DFT results

| Formula | Symmetry | Case | Method | Largest lasting moment of a d shell in the paramagnet [μB] | Largest instantaneous moment of a d shell [μB] | Mass enhancement of the quasiparticles |
|---|---|---|---|---|---|---|
| Ti2V3CN4 | P-6m2, hexagonal | lattice fixed to that of Ti2Nb3CN4 | PBEsol+DMFT | 0.204 | 1.714 | 1.273 |
| IrCu | Pm-3m, cubic | - | PBEsol+DMFT | 0.037 | 0.485 | 1.011 |